V2CrRu (space group Fm-3m) by r²SCAN → magnetization M 0.0 μB per atom
YZrZn4 (space group Pmmm) by r²SCAN → interband ε2 at 0.5 eV 64, interband ε2 at 0.75 eV 25, interband ε2 at 1 eV 21, interband ε2 at 1.25 eV 24, interband ε2 at 1.5 eV 22, interband ε2 at 2 eV 13